{"compound": "Pb substituting for Cu at the Σ5 (210)[001] symmetric tilt grain boundary in fcc Cu", "system": "one Pb atom per 0.14 nm² of boundary, pulled along its normal at 0 K with the lateral lattice held, 30-site bicrystal 3.6 Å across at its narrowest with boundaries 12 Å apart, strain counted from the clean bicrystal's length, tension positive", "method": "r2SCAN", "normal stress under 18% tensile strain [GPa]": 8.6, "normal stress under 19.5% tensile strain [GPa]": 9.0, "normal stress under 20.25% tensile strain [GPa]": 9.1}
{"compound": "Σ9 (114)[1-10] symmetric tilt grain boundary in bcc Mo", "system": "0 K tensile test along the boundary normal without Poisson contraction, 36-site bicrystal, smallest width 4.5 Å, boundary separation 14 Å, cutoff energy 450 eV, strain referenced to the pristine bicrystal length, tensile positive", "method": "RPBE", "normal stress under 0% tensile strain [GPa]": -0.3, "normal stress under 3% tensile strain [GPa]": 8.6, "normal stress under 6% tensile strain [GPa]": 16.0, "normal stress under 9% tensile strain [GPa]": 21.6, "normal stress under 12% tensile strain [GPa]": 24.8, "normal stress under 12.75% tensile strain [GPa]": 24.6}
{"compound": "interstitial O at the Σ7 (321)[-111] symmetric tilt grain boundary in bcc W", "system": "1 O/(0.38 nm² GB), tension ⊥ GB, T = 0 K, fixed lateral cell, 60-site bicrystal, min. width 5.5 Å, GB–GB distance 13 Å, ε vs. clean bicrystal length, tension > 0", "method": "PBEsol", "normal stress under 0% tensile strain [GPa]": -7.1, "normal stress under 3% tensile strain [GPa]": 6.6, "normal stress under 6% tensile strain [GPa]": 17.8, "normal stress under 9% tensile strain [GPa]": 26.2, "normal stress under 10.5% tensile strain [GPa]": 29.4, "normal stress under 11.25% tensile strain [GPa]": 30.6}